First-principles data

Within PET-OMat-S (machine-learned potential), Cd substituting for In in Ag3In (C2/m) (1 in 8) is found to have a substitution energy of -0.07 eV.

Ga substituting for Zn in Sr4Zn (Pm-3m) (1 in 8) was studied in optB88-vdW, where its substitution energy equals -0.28 eV.

Within DFT-r2SCAN, a magnesium-for-manganese substitution (next to 4 Ge and 4 Mn) in Hg2CuTi-type Mn2CoGe (1 of 16 replaced) (remark: doubtful: the run may have ended in a false, metastable or unconverged electronic or spin state) is found to have a substitution energy of 0.09 eV.

Br substituting for Te (site 1 of 3) in WMoSeTe3 (Pmm2) (1 in 12) was studied in DFT (LDA) (remark: doubtful: it includes the strain energy of another functional's geometry), where its substitution energy equals 0.19 eV.

A silver-for-magnesium substitution in monoclinic Cd2 Hg1 Mg1 Te4 (#6) (1 of 4 replaced) was studied in DFT-HSE06 (remark: doubtful), where its substitution energy equals 2.56 eV.

A zirconium-for-titanium substitution in tetragonal Nb1 Si2 Ti2 (#127) (1 of 12 replaced) was studied in r²SCAN-L (remark: doubtful: it includes the strain energy of another functional's geometry), where its substitution energy equals -0.01 eV.

Within r²SCAN+D3(BJ), an arsenic-for-selenium substitution (2-fold site) in monoclinic Pt1 Se4 Te1 (#12) (1 of 24 replaced) (remark: doubtful: it includes the strain energy of another functional's geometry) is found to have a substitution energy of 0.10 eV.

Within PET-OMAD-S (machine-learned potential), a tantalum-for-zirconium substitution in tetragonal Ag1 In2 Zr1 (#123) (1 of 8 replaced) is found to have a substitution energy of 1.71 eV.